DFT results

The (110) surface of Ti2TaMn (space group P4/mmm) (12.6 Å film) was studied in r2SCAN meta-GGA, where its mean distance to the nearest neighbour equals 2.573 Å, its distance between the film's outermost nuclei equals 10.44 Å and its shortest distance between two atoms equals 2.460 Å. a K3LaF6(010) slab (space group C2/m) (13.3 Å film) was studied in HSE06 hybrid DFT, where its mean distance to the nearest neighbour equals 2.399 Å, its distance between the film's outermost nuclei equals 12.45 Å and its shortest distance between two atoms equals 2.231 Å. a PtAuAg2(010) slab (space group C2/m) (7.1 Å film) was studied in r2SCAN meta-GGA, where its mean distance to the nearest neighbour equals 2.761 Å, its distance between the film's outermost nuclei equals 5.780 Å and its shortest distance between two atoms equals 2.603 Å. The (110) surface of anatase TiO2 (space group I41/amd) (6.7 Å film) was studied in r2SCAN meta-GGA, where its mean distance to the nearest neighbour equals 1.849 Å, its distance between the film's outermost nuclei equals 5.591 Å and its shortest distance between two atoms equals 1.791 Å. The (10-11) surface of MnSn (space group P6/mmm) (4.2 Å film) was studied in r2SCAN meta-GGA, where its mean distance to the nearest neighbour equals 2.695 Å, its distance between the film's outermost nuclei equals 3.123 Å and its shortest distance between two atoms equals 2.666 Å. an ordered TiIn0.5Al0.5(110) slab (space group P4/mmm) (8.1 Å film) was studied in r2SCAN meta-GGA, where its mean distance to the nearest neighbour equals 2.811 Å, its distance between the film's outermost nuclei equals 6.547 Å and its shortest distance between two atoms equals 2.750 Å. Within DFT (PBEsol), the (110) surface of Ti7Nb3 (space group C2/m) (13.0 Å film) is found to have a mean distance to the nearest neighbour of 2.655 Å, a distance between the film's outermost nuclei of 11.57 Å and a shortest distance between two atoms of 2.536 Å. Within DFT (PBEsol), a slab cut parallel to the (110) plane of MgY2Ag (about 10 Å thick, with Cd for the outermost Ag) is found to have a mean distance to the nearest neighbour of 3.097 Å, a height between the outermost atoms of 8.048 Å and a distance from a replaced site to the nearest atom of the rest of the film of 3.135 Å. Within r2SCAN meta-GGA, the (10-11) surface of La4ZnAl2 (space group R-3m) (13.4 Å film) is found to have a mean distance to the nearest neighbour of 3.151 Å, a distance between the film's outermost nuclei of 12.22 Å and a shortest distance between two atoms of 3.065 Å. a Ti2Rh6B(111) slab (space group Fm-3m) (13.5 Å film) was studied in r2SCAN meta-GGA, where its mean distance to the nearest neighbour equals 2.165 Å, its distance between the film's outermost nuclei equals 11.28 Å and its shortest distance between two atoms equals 2.003 Å. Within HSE06 hybrid DFT, a RaPo(001) slab (space group Fm-3m) (14.6 Å film) is found to have a mean distance to the nearest neighbour of 3.641 Å, a distance between the film's outermost nuclei of 11.11 Å and a shortest distance between two atoms of 3.603 Å. Within r2SCAN meta-GGA, an AuAg2Sn(100) slab (space group I-4m2) (8.6 Å film) is found to have a mean distance to the nearest neighbour of 2.841 Å, a distance between the film's outermost nuclei of 7.143 Å and a shortest distance between two atoms of 2.804 Å.